| Formula | Case | Functional | Remark | Quadrupole coupling eQVzz/h of ⁹¹Zr [MHz] | Net spin on the atom (in its Voronoi cell) [electrons] |
|---|---|---|---|---|---|
| monoclinic ZrO2 | Ag(Zr) defect, charge 0, spin 1/2, about C1 symmetry, nucleus: Zr with 7 O at 2.06 to 2.25 Å, 4.76 Å from the atom with the most spin | DD-PBE0 on HSE06 geometries | a lower, rearranged state exists | -32.4 | 0.001 |